Calculated properties

We ran SOGGA on Zr8Zn4InGa3 in Immm (remark: doubtful: it includes the strain energy of another functional's geometry) and found that its formation energy is -0.42 eV per atom.
We ran HSE06 on iridium tetrafluoride (IrF4) in Fdd2 (remark: doubtful: it includes the strain energy of another functional's geometry) and found that its formation energy is -1.49 eV per atom.